Relaxed structures from a DFT study of a free-standing 0.93 nm diameter [110] nanowire of TiAl (P4/mmm); indices of the four-atom cell, 12 atoms per repeat

They can include metastable forms, forms that only their symmetry keeps from distorting, and reference structures, such as a clean host or a free molecule. Many lattices were held, and may come from another functional.

A wire (6 Al and 6 Ti atoms), relaxed in PBEsol:
12
Lattice="2.8119 0 0 0 19.5 0 0 -9.75 16.8875" pbc="T F F"
Ti 1.406 4.875 5.813
Ti 1.406 2.285 5.864
Ti 1.406 7.465 5.864
Al 0 0.846 7.746
Al 0 8.904 7.746
Al 0 3.53 7.795
Al 0 6.22 7.795
Ti 1.406 2.167 9.738
Ti 1.406 7.583 9.738
Ti 1.406 4.875 9.805
Al 0 3.462 11.71
Al 0 6.288 11.71

A wire (6 Al and 6 Ti atoms, net moment 0.1 μB), relaxed in r2SCAN:
12
Lattice="2.8119 0 0 0 19.5 0 0 -9.75 16.8875" pbc="T F F"
Ti 1.406 2.191 5.78
Ti 1.406 4.875 5.804
Ti 1.406 7.559 5.78
Al 0 0.826 7.744
Al 0 8.924 7.745
Al 0 3.501 7.767
Al 0 6.248 7.768
Ti 1.406 2.135 9.797
Ti 1.406 4.875 9.772
Ti 1.406 7.615 9.796
Al 0 3.494 11.786
Al 0 6.257 11.785
